Computed values

Within phonons alone in r2SCAN, at 300 K, SrAl₃Si (I4mm) is found to have a conduction-electron mean free path at 300 K calculated with r2SCAN plus any correction for spin-orbit interaction of 8.0 nm and a phonon-limited electrical resistivity at 300 K of 20.87 micro-ohm cm.
PtGe2 (Pnnm) was studied in the Boltzmann equation for a metal (on r2SCAN's electron-phonon coupling, with PBEsol's spin-orbit correction), where its conduction-electron mean free path at 300 K calculated with r2SCAN plus any correction for spin-orbit interaction equals 6.9 nm, its phonon-limited electrical resistivity at 300 K equals 31.24 micro-ohm cm, its r2SCAN square-wire resistivity ρ (w = 8 nm, T = 300 K, any SOC correction included) equals 35.3 micro-ohm cm, its Drude momentum relaxation time of electrons at 300 K in r2SCAN, with any spin-orbit coupling correction included equals 10.1 fs, its ratio of worst-direction to best-direction resistivity in r2SCAN, after any SOC correction equals 2.26 and its phonon-limited resistivity at 300 K along the most conductive direction (r2SCAN, with any spin-orbit correction) equals 21.14 micro-ohm cm. Experimentally, PtGe2 (Pnnm) has a resistivity of 28.2 μΩ cm.
Within the Boltzmann equation for a metal (on r2SCAN's electron-phonon coupling, with PBEsol's spin-orbit correction), Ti₂HgN (P6₃/mmc) is found to have a conduction-electron mean free path at 300 K calculated with r2SCAN plus any correction for spin-orbit interaction of 7.5 nm, a phonon-limited electrical resistivity at 300 K of 20.67 micro-ohm cm, a r2SCAN square-wire resistivity ρ (w = 8 nm, T = 300 K, any SOC correction included) of 30.5 micro-ohm cm, a Drude momentum relaxation time of electrons at 300 K in r2SCAN, with any spin-orbit coupling correction included of 14.7 fs, a ratio of worst-direction to best-direction resistivity in r2SCAN, after any SOC correction of 1.69 and a phonon-limited resistivity at 300 K along the most conductive direction (r2SCAN, with any spin-orbit correction) of 17.86 micro-ohm cm.
ThSbTe (P4/nmm) was studied in the Boltzmann equation for a metal (on r2SCAN's electron-phonon coupling, with PBEsol's spin-orbit correction), where its conduction-electron mean free path at 300 K calculated with r2SCAN plus any correction for spin-orbit interaction equals 7.3 nm, its phonon-limited electrical resistivity at 300 K equals 32.43 micro-ohm cm, its r2SCAN square-wire resistivity ρ (w = 8 nm, T = 300 K, any SOC correction included) equals 43.2 micro-ohm cm, its Drude momentum relaxation time of electrons at 300 K in r2SCAN, with any spin-orbit coupling correction included equals 10.1 fs, its ratio of worst-direction to best-direction resistivity in r2SCAN, after any SOC correction equals 26.19 and its phonon-limited resistivity at 300 K along the most conductive direction (r2SCAN, with any spin-orbit correction) equals 22.03 micro-ohm cm.
Within phonons alone in r2SCAN, at 300 K, TbCoSi₂ (Cmcm) is found to have a conduction-electron mean free path at 300 K calculated with r2SCAN plus any correction for spin-orbit interaction of 5.3 nm and a phonon-limited electrical resistivity at 300 K of 24.96 micro-ohm cm.
Sc₄Rh₇As₆ (Im3̄m) was studied in phonons alone in r2SCAN, at 300 K, where its conduction-electron mean free path at 300 K calculated with r2SCAN plus any correction for spin-orbit interaction equals 3.6 nm and its phonon-limited electrical resistivity at 300 K equals 62.72 micro-ohm cm.
Within the Boltzmann equation for a metal (on r2SCAN's electron-phonon coupling, with PBEsol's spin-orbit correction), Hf3AlO (Cmcm) is found to have a conduction-electron mean free path at 300 K calculated with r2SCAN plus any correction for spin-orbit interaction of 4.2 nm, a phonon-limited electrical resistivity at 300 K of 45.59 micro-ohm cm, a r2SCAN square-wire resistivity ρ (w = 8 nm, T = 300 K, any SOC correction included) of 32.2 micro-ohm cm, a Drude momentum relaxation time of electrons at 300 K in r2SCAN, with any spin-orbit coupling correction included of 8.6 fs, a ratio of worst-direction to best-direction resistivity in r2SCAN, after any SOC correction of 5.07 and a phonon-limited resistivity at 300 K along the most conductive direction (r2SCAN, with any spin-orbit correction) of 24.86 micro-ohm cm.
Within phonons alone in r2SCAN, at 300 K, Sc₄TiN₅ (I4/mmm) is found to have a conduction-electron mean free path at 300 K calculated with r2SCAN plus any correction for spin-orbit interaction of 10.5 nm and a resistivity due to phonon scattering at 300 K, calculated with the r2SCAN functional and any correction for spin-orbit interaction of 30.69 micro-ohm cm.
Zr5N6 (C2/m) was studied in phonons alone in r2SCAN, at 300 K, where its conduction-electron mean free path at 300 K calculated with r2SCAN plus any correction for spin-orbit interaction equals 3.9 nm and its phonon-limited electrical resistivity at 300 K equals 42.56 micro-ohm cm.
MoB3 (R-3m) was studied in phonons alone in r2SCAN, at 300 K, where its conduction-electron mean free path at 300 K calculated with r2SCAN plus any correction for spin-orbit interaction equals 17.4 nm and its phonon-limited electrical resistivity at 300 K equals 19.83 micro-ohm cm.
Hf2Pd3Hg (P4mm) was studied in the Boltzmann equation for a metal (on r2SCAN's electron-phonon coupling, with PBEsol's spin-orbit correction), where its conduction-electron mean free path at 300 K calculated with r2SCAN plus any correction for spin-orbit interaction equals 11.0 nm, its phonon-limited electrical resistivity at 300 K equals 21.15 micro-ohm cm, its r2SCAN square-wire resistivity ρ (w = 8 nm, T = 300 K, any SOC correction included) equals 28.1 micro-ohm cm, its Drude momentum relaxation time of electrons at 300 K in r2SCAN, with any spin-orbit coupling correction included equals 18.8 fs, its ratio of worst-direction to best-direction resistivity in r2SCAN, after any SOC correction equals 2.69 and its phonon-limited resistivity at 300 K along the most conductive direction (r2SCAN, with any spin-orbit correction) equals 16.72 micro-ohm cm.
Ti3GeN (Cmcm) was studied in phonons alone in r2SCAN, at 300 K, where its conduction-electron mean free path at 300 K calculated with r2SCAN plus any correction for spin-orbit interaction equals 5.7 nm and its phonon-limited electrical resistivity at 300 K equals 30.49 micro-ohm cm.
Pd₅P₂ (C2/c) was studied in phonons alone in r2SCAN, at 300 K, where its conduction-electron mean free path at 300 K calculated with r2SCAN plus any correction for spin-orbit interaction equals 3.9 nm and its phonon-limited electrical resistivity at 300 K equals 76.15 micro-ohm cm.
Hf (P6/mmm) was studied in the Boltzmann equation for a metal (on r2SCAN's electron-phonon coupling, with PBEsol's spin-orbit correction), where its conduction-electron mean free path at 300 K calculated with r2SCAN plus any correction for spin-orbit interaction equals 4.8 nm, its resistivity due to phonon scattering at 300 K, calculated with the r2SCAN functional and any correction for spin-orbit interaction equals 41.39 micro-ohm cm, its r2SCAN square-wire resistivity ρ (w = 8 nm, T = 300 K, any SOC correction included) equals 59.2 micro-ohm cm, its Drude momentum relaxation time of electrons at 300 K in r2SCAN, with any spin-orbit coupling correction included equals 11.3 fs, its maximum-to-minimum directional resistivity ratio equals 1.17 and its smallest principal value of the phonon-limited resistivity tensor at 300 K equals 39.39 micro-ohm cm.
Within phonons alone in r2SCAN, at 300 K, V₂AlC MAX phase (P6₃/mmc) is found to have a conduction-electron mean free path at 300 K calculated with r2SCAN plus any correction for spin-orbit interaction of 7.0 nm and a resistivity due to phonon scattering at 300 K, calculated with the r2SCAN functional and any correction for spin-orbit interaction of 18.59 micro-ohm cm.
Within the Boltzmann equation for a metal (on r2SCAN's electron-phonon coupling, with PBEsol's spin-orbit correction), Ta₅N₆ (P6₃/mcm) is found to have a conduction-electron mean free path at 300 K calculated with r2SCAN plus any correction for spin-orbit interaction of 1.3 nm, a phonon-limited electrical resistivity at 300 K of 156.53 micro-ohm cm, a r2SCAN square-wire resistivity ρ (w = 8 nm, T = 300 K, any SOC correction included) of 132.0 micro-ohm cm, a Drude momentum relaxation time of electrons at 300 K in r2SCAN, with any spin-orbit coupling correction included of 3.7 fs, a ratio of worst-direction to best-direction resistivity in r2SCAN, after any SOC correction of 1.50 and a phonon-limited resistivity at 300 K along the most conductive direction (r2SCAN, with any spin-orbit correction) of 121.73 micro-ohm cm.
Ti₈C₅ (R3̄m) was studied in phonons alone in r2SCAN, at 300 K, where its conduction-electron mean free path at 300 K calculated with r2SCAN plus any correction for spin-orbit interaction equals 9.5 nm and its phonon-limited electrical resistivity at 300 K equals 43.50 micro-ohm cm.
HfZr3N4 (R-3m) was studied in the Boltzmann equation for a metal (on r2SCAN's electron-phonon coupling, with PBEsol's spin-orbit correction), where its conduction-electron mean free path at 300 K calculated with r2SCAN plus any correction for spin-orbit interaction equals 4.6 nm, its phonon-limited electrical resistivity at 300 K equals 17.46 micro-ohm cm, its r2SCAN square-wire resistivity ρ (w = 8 nm, T = 300 K, any SOC correction included) equals 25.6 micro-ohm cm, its Drude momentum relaxation time of electrons at 300 K in r2SCAN, with any spin-orbit coupling correction included equals 4.4 fs, its ratio of worst-direction to best-direction resistivity in r2SCAN, after any SOC correction equals 1.14 and its phonon-limited resistivity at 300 K along the most conductive direction (r2SCAN, with any spin-orbit correction) equals 16.77 micro-ohm cm.
La5SnTe4 (I4/m) was studied in the Boltzmann equation for a metal (on r2SCAN's electron-phonon coupling, with PBEsol's spin-orbit correction), where its conduction-electron mean free path at 300 K calculated with r2SCAN plus any correction for spin-orbit interaction equals 7.3 nm, its phonon-limited electrical resistivity at 300 K equals 29.83 micro-ohm cm, its r2SCAN square-wire resistivity ρ (w = 8 nm, T = 300 K, any SOC correction included) equals 42.5 micro-ohm cm, its Drude momentum relaxation time of electrons at 300 K in r2SCAN, with any spin-orbit coupling correction included equals 11.9 fs, its ratio of worst-direction to best-direction resistivity in r2SCAN, after any SOC correction equals 1.20 and its phonon-limited resistivity at 300 K along the most conductive direction (r2SCAN, with any spin-orbit correction) equals 26.51 micro-ohm cm.
ScNiCu₂ (I4/mmm) was studied in phonons alone in r2SCAN, at 300 K, where its conduction-electron mean free path at 300 K calculated with r2SCAN plus any correction for spin-orbit interaction equals 13.7 nm and its phonon-limited electrical resistivity at 300 K equals 11.37 micro-ohm cm.
ε-TiO was studied in phonons alone in r2SCAN, at 300 K, where its conduction-electron mean free path at 300 K calculated with r2SCAN plus any correction for spin-orbit interaction equals 24.2 nm and its phonon-limited electrical resistivity at 300 K equals 24.87 micro-ohm cm. When TiO (phase not stated) is measured, the resistivity is 170 μΩ cm.
Ti4N5 (I4/m) was studied in phonons alone in r2SCAN, at 300 K, where its conduction-electron mean free path at 300 K calculated with r2SCAN plus any correction for spin-orbit interaction equals 2.9 nm and its resistivity due to phonon scattering at 300 K, calculated with the r2SCAN functional and any correction for spin-orbit interaction equals 78.27 micro-ohm cm.
Ti₃SiO (Cmcm) was studied in phonons alone in r2SCAN, at 300 K, where its conduction-electron mean free path at 300 K calculated with r2SCAN plus any correction for spin-orbit interaction equals 7.2 nm and its phonon-limited electrical resistivity at 300 K equals 30.14 micro-ohm cm.
Within phonons alone in r2SCAN, at 300 K, LaRhGa₄ (Cmcm) is found to have a conduction-electron mean free path at 300 K calculated with r2SCAN plus any correction for spin-orbit interaction of 6.6 nm and a phonon-limited electrical resistivity at 300 K of 27.54 micro-ohm cm.